Calculated properties

Q: What does PET-MAD-S 1.6 (machine-learned potential) give for SrCaLi [P4/nmm]?
A: The second-order elastic constant C$_{11}$ is 13.36 GPa, the second-order elastic constant C$_{12}$ is 18.31 GPa, the second-order elastic constant C$_{13}$ is 10.46 GPa, the second-order elastic constant C$_{33}$ is 25.20 GPa and the second-order elastic constant C$_{44}$ is 7.99 GPa.

Q: What does PET-OMAD-S (machine-learned potential) give for CdAl2Te4 [I422]?
A: The second-order elastic constant C$_{11}$ is -58.55 GPa, the second-order elastic constant C$_{12}$ is 120.1 GPa, the second-order elastic constant C$_{13}$ is 20.65 GPa, the second-order elastic constant C$_{33}$ is 78.83 GPa and the second-order elastic constant C$_{44}$ is 8.85 GPa.

Q: What does EAM (force field) give for TaCu$_3$ [Fm$\bar{3}$m]?
A: The second-order elastic constant C$_{11}$ is 242.4 GPa, the second-order elastic constant C$_{12}$ is 20.66 GPa, the second-order elastic constant C$_{13}$ is 101.3 GPa, the second-order elastic constant C$_{33}$ is 110.4 GPa and the second-order elastic constant C$_{44}$ is 43.03 GPa.

Task: estimate the DFT (PBEsol) result for Sr$_2$HgP$_2$ [I4/mmm].
Answer: second-order elastic constant C$_{11}$ 75.39 GPa, second-order elastic constant C$_{12}$ 28.38 GPa, second-order elastic constant C$_{13}$ 6.81 GPa, second-order elastic constant C$_{33}$ 96.81 GPa and second-order elastic constant C$_{44}$ -1.23 GPa